Simulation summary

formula; symmetry; case; method; remark; result
Hf3Si2; P4/mbm; r2SCAN structure; LAK; -; mean Fermi velocity 4.18 ×10⁵ m/s
α-gallium(III) oxide; -; Feᵢ; r²SCAN; a lower state may be missing; "unpaired electrons (charge +4) 2; unpaired electrons (charge +3) 1; unpaired electrons (charge +1) 3; local moment on the Fe atom (charge +4, in its PAW sphere) 1.80 μB; local moment on the Fe atom (charge +3, in its PAW sphere) 0.98 μB; local moment on the Fe atom (charge +1, in its PAW sphere) 2.86 μB"
a 5-atom Ru cluster on monolayer MoS2; -; lowest form found, unreacted with the surface; r²SCAN+rVV10; "this method missed its lab check; rests on an intact structure that is metastable against reacting with the surface"; energy to split into adsorbed clusters of 3 and 2 atoms 2.61 eV
otherwise H-covered GaN(0001), with one Sc atom in the nearest like top site that isn't bonded to the site; -; reaction CH3* + H* → CH4(g) (recombinative desorption) at two neighbouring top atoms (Ga-CH3 and Ga-H), H on three top atoms in four, 1.05 nm² cell; transition-state theory on HSE06-D3(BJ)//r²SCAN+rVV10; "r2SCAN+rVV10 missed its lab check on barriers; the surface rearranged as it relaxed"; "log10 of the rate constant of crossing the barrier in s⁻¹ (700 °C) -5.1; log10 of the rate constant of crossing the barrier in s⁻¹ (900 °C) -2.0; log10 of the rate constant of crossing the barrier in s⁻¹ (1100 °C) 0.2"
gas-phase dissociation Si(OMe)(OEt) → Si(OEt) + OCH3; -; -; r²SCAN-D4//ωB97X-D3(BJ); not checked against measurements; bond dissociation energy at 0 K 4.50 eV
formation of BCl₂SiCl₃ from BCl₃ and SiCl₂ via gas-phase insertion; -; -; ωB97X-D3(BJ); -; "B-Cl distance (broken bond, in the product) 3.29 Å; B-Cl Mayer bond order (broken bond, in the product) 0.03; B-Si distance (new bond in the product) 2.01 Å; B-Si Mayer bond order (new bond in the product) 0.90; Si-Cl distance (new bond in the product) 2.03 Å; Si-Cl Mayer bond order (new bond in the product) 1.21"
Ti(CH₃)Cl₃* + H* reaction yielding TiCl₃* + CH₄* on the Si-terminated (021) face of TiSi₂ in the C49 structure (axis convention a < c < b); -; -; harmonic transition-state theory on r²SCAN+rVV10//rev-vdW-DF2; "the same calculation in rev-vdW-DF2 missed its lab check on barriers; a lower minimum lies just before the saddle; DFT didn't follow the whole path"; "log10 of the forward rate constant in s⁻¹ (200 °C, per site at unit coverages) 8.1; log10 of the forward rate constant in s⁻¹ (300 °C, per site at unit coverages) 8.6; log10 of the forward rate constant in s⁻¹ (400 °C, per site at unit coverages) 9.0"
F on O's site in amorphous InGaZnO4 of low density (5.24 g/cm³); -; at an O site originally bonded to Ga at 1.82 Å, Zn at 1.90 Å, In at 2.11 Å; HISS; "a learned potential made the glass; not checked against measurements; one site in one model"; "reaction energy of filling the O vacancy (negative if favourable) (from ½F2, charge 0 when empty and +1 when filled, Fermi level at the conduction band minimum) -4.11 eV; reaction energy of filling the O vacancy (negative if favourable) (from ½F2, charge +2 when empty and +1 when filled, Fermi level at the conduction band minimum) -5.64 eV"